Computed values

reduced-density amorphous SiO2, one Xe atom, at one cell's lowest site, centred 3.7 Å from the nearest atom of the undisturbed glass, closest contact Xe to O 3.71 Å, at rest by r2SCAN+rVV10 (remark: the glass is a bond-switching model) → highest harmonic vibrational wavenumber of the guest in the rigid glass 30 1/cm, 2nd highest guest harmonic frequency in the frozen-host approximation 20 1/cm
OSG network (SiCOH) of composition Si22C22O33H66 with as many CH3 groups as silicon atoms, one CO molecule, at one cell's lowest site, centred 2.07 Å from the nearest atom of the undisturbed glass, closest contact O to H 2.52 Å, at rest by r2SCAN+rVV10 (remark: the glass is a bond-switching model) → highest harmonic vibrational wavenumber of the guest in the rigid glass 2180 1/cm, 2nd highest guest harmonic frequency in the frozen-host approximation 120 1/cm, 3rd highest harmonic normal-mode frequency of the gas species with the glass network fixed 110 1/cm, 4th highest harmonic eigenfrequency of the guest with the glass immobilised 90 1/cm, 5th highest harmonic eigenfrequency of the guest with the glass immobilised 80 1/cm, 6th highest harmonic eigenfrequency of the guest with the glass immobilised 50 1/cm
PSG with a 1:8 P:Si atomic ratio (modeled as Si32P4O74), one CH4 molecule, at one cell's bottleneck, in a ring of 9 Si, 1 P and 10 O atoms, centred 2.23 Å from the nearest atom of the undisturbed glass, closest contact H to O 2.01 Å, at the transition state by r2SCAN+rVV10 (remark: the glass is a bond-switching model) → 13th highest harmonic eigenfrequency of the guest with the glass immobilised 370 1/cm, 14th highest harmonic eigenfrequency of the guest with the glass immobilised 260 1/cm
porous organosilicate glass (SiCOH) with two methyl groups to three Si (modelled as Si27C18O45H54), one Kr atom, at one cell's bottleneck, centred 2.49 Å from the nearest atom of the undisturbed glass, closest contact Kr to H 2.95 Å, at the transition state by r2SCAN+rVV10 (remark: the glass is a bond-switching model) → highest harmonic vibrational wavenumber of the guest in the rigid glass 80 1/cm, 2nd highest guest harmonic frequency in the frozen-host approximation 40 1/cm
amorphous SiO2 with one OH group to six Si (modelled as Si36O75H6), one H2 molecule, at one cell's lowest site, centred 3.18 Å from the nearest atom of the undisturbed glass, closest contact H to O 2.96 Å, at rest by r2SCAN+rVV10 (remark: the glass is a bond-switching model) → highest harmonic vibrational wavenumber of the guest in the rigid glass 4350 1/cm, 2nd highest guest harmonic frequency in the frozen-host approximation 280 1/cm, 3rd highest harmonic normal-mode frequency of the gas species with the glass network fixed 190 1/cm, 4th highest harmonic eigenfrequency of the guest with the glass immobilised 170 1/cm
BPSG (Si28B6P4O75 model, Si:B:P = 14:3:2), one Xe atom, at one cell's bottleneck, in a ring of 7 Si, 1 B and 8 O atoms, centred 1.62 Å from the nearest atom of the undisturbed glass, closest contact Xe to B 2.68 Å, at the transition state by r2SCAN+rVV10 (remark: the glass is a bond-switching model) → highest harmonic vibrational wavenumber of the guest in the rigid glass 170 1/cm, 2nd highest guest harmonic frequency in the frozen-host approximation 90 1/cm